[r²SCAN] BaSr4Ca (P4/mmm), (110) facet, 13.3 Å film (remark: doubtful: the cells may differ in a second way, such as a distortion that only some of them made, so their differences needn't come from the stated change): workfunction = 2.57 eV
[r²SCAN] Rh2Ni3 (Immm), (001) facet, 19.2 Å film: surface energy σ = 2.23 J m⁻²